Simulation summary

| Compound | Symmetry | Method | Energy of mixing from In8P6AsSb and Ga8P6AsSb in the Cm structure [meV/atom] |
|---|---|---|---|
| monoclinic ordered In0.375Ga0.625P0.75As0.125Sb0.125 | Cm, #8 | AM05 | 20.68 |